DFT results

CuAu-ordered Ga₀.₅Al₀.₅As [P4̄m2], La_{Ga}, ordered phase of the alloy / DD-RSH-CAM (remark: this charge state isn't settled) / distance from the La atom to its nearest neighbour, As (charge +1) 2.82 Å / displacement of the La atom from the lattice site (charge +1) 0.84 Å / distance from the La atom to its nearest neighbour, As (charge 0) 2.83 Å / displacement of the La atom from the lattice site (charge 0) 0.11 Å
ordered In₀.₇₅Al₀.₂₅As [P4̄3m], La_{In}, ordered phase of the alloy / DD-RSH-CAM / distance from the La atom to its nearest neighbour, As (charge 0) 2.84 Å / displacement of the La atom from the lattice site (charge 0) 0.08 Å